First-principles data

Compound, Space group, System, Functional, Remark, Result
Rh3Te8, R-3, "Br-for-Te substitution (Br(Te)) (4-fold site), 1 in 24", MVS, -, density of states within about 0.4 eV of the Fermi level 0.257 states/eV per atom
CuIr2Ti, P4/mmm, -, DFT-r2SCAN, -, density of states within about 0.4 eV of the Fermi level 0.715 states/eV per atom
Sc8B15C, P-6m2, -, optB88-vdW, -, density of states within about 0.4 eV of the Fermi level 0.295 states/eV per atom
Ni4Pd3, R3m, "Mn-for-Ni substitution (Mn(Ni)) (site 4 of 4), 6.25% Mn", DFT-r2SCAN, -, density of states within about 0.4 eV of the Fermi level 0.825 states/eV per atom; spin polarisation near the Fermi level -61.01 %; net spin moment of the cell 19.74 μB; largest spin moment on one atom 3.905 μB
Mo2TiHfN2, Pm, "neutral vacancy on the Hf sublattice (V(Hf)), 24-atom cell", DFT-r2SCAN, -, density of states within about 0.4 eV of the Fermi level 0.399 states/eV per atom
Zn2MgSrGe2, P-3m1, "neutral Ge interstitial (Ge(i)), 24-atom cell", DFT-PBEsol, -, density of states within about 0.4 eV of the Fermi level 0.278 states/eV per atom
Rh2CaP2, I4/mmm, -, OFR2, -, density of states within about 0.4 eV of the Fermi level 0.528 states/eV per atom
WTaS2Te2, P-6m2, "Bi-for-Te substitution (Bi(Te)), 1 in 8", rVV10, -, density of states within about 0.4 eV of the Fermi level 0.539 states/eV per atom
AlGaCu2Pd2Zr2, P-4m2, "neutral Al on the Ga site (Al(Ga)), 32-atom cell", DFT-PBEsol, -, density of states within about 0.4 eV of the Fermi level 0.415 states/eV per atom
In2Ag, Fm-3m, -, DFT-HSE06, doubtful, density of states within about 0.4 eV of the Fermi level 0.312 states/eV per atom
Ni3RuLa2As4, C222, "Ga-for-As substitution (Ga(As)) (site 2 of 3), 1 in 12", DFT-PBEsol, -, density of states within about 0.4 eV of the Fermi level 0.576 states/eV per atom
La2Zn3AlGe4, C222, -, r2SCAN+rVV10, -, density of states within about 0.4 eV of the Fermi level 0.360 states/eV per atom
B2 CoGa, Pm-3m, "Au substituting for Co, 1 in 16", DFT-r2SCAN, -, density of states within about 0.4 eV of the Fermi level 0.460 states/eV per atom; spin polarisation near the Fermi level 6.91 %; net spin moment of the cell 9.156 μB; largest spin moment on one atom 0.852 μB
L12 PtNi3, Pm-3m, "Nb substituting for Pt, 1 in 8", DFT-r2SCAN, -, density of states within about 0.4 eV of the Fermi level 1.111 states/eV per atom; spin polarisation near the Fermi level -61.20 %; net spin moment of the cell 18.12 μB; largest spin moment on one atom 0.815 μB
Mo3TiS2Te6, P3m1, "Se-for-Te substitution (Se(Te)) (site 1 of 6), 1 in 24", DFT-HSE06, -, density of states within about 0.4 eV of the Fermi level 0.136 states/eV per atom
Ir4LaB4, P42/n, -, DFT-r2SCAN, -, density of states within about 0.4 eV of the Fermi level 0.303 states/eV per atom